{"compound": "Ga₂NiHf₆", "space_group": "P6̄2m", "system": "neutral missing Hf atom (VHf), site 3g at 0.75 0 0.5, Hf-rich", "method": "r²SCAN", "remark": "ends as Ni on Hf's site beside a vacancy of Ni", "ΔE_f without atomic relaxation [eV]": 3.38, "ΔM_tot [Bohr magnetons]": 0.0}
{"compound": "CrGeTe3", "space_group": "R-3", "system": "neutral Te vacancy, Te-rich", "method": "r2SCAN+rVV10", "ΔE_f without atomic relaxation [eV]": 2.39, "ΔM_tot [Bohr magnetons]": 0.0}
{"compound": "monoclinic Dy₂O₃", "space_group": "C2/m", "system": "neutral missing Dy atom (VDy), site 4i at 0.14 0 0.49, Dy-rich", "method": "r²SCAN", "ΔE_f without atomic relaxation [eV]": 15.46, "ΔM_tot (excluding 4f moments) [Bohr magnetons]": 1}
{"compound": "B2 ScRh", "space_group": "Pm-3m", "system": "neutral Sc vacancy, Sc-rich", "method": "r²SCAN", "ΔE_f without atomic relaxation [eV]": 3.76, "ΔM_tot [Bohr magnetons]": 0.0}